Sc6InAlN8 (R3m, #160) by PET-OMat-S+D3(BJ) (machine-learned potential) → elastic stiffness c44 123.5 GPa, Poisson's ratio νH in the Hill approximation 0.221, polycrystalline longitudinal sound velocity 8.826 km s⁻¹, transverse sound velocity vt of the polycrystalline aggregate 5.280 km s⁻¹, Debye temperature from elastic constants 781.2 K
Ti2WC2Si (P3m1, #156) by PET-MAD-S 1.6 (machine-learned potential) → elastic stiffness c44 161.0 GPa, Poisson's ratio νH in the Hill approximation 0.248, polycrystalline longitudinal sound velocity 6.705 km s⁻¹, transverse sound velocity vt of the polycrystalline aggregate 3.884 km s⁻¹, Debye temperature from elastic constants 560.6 K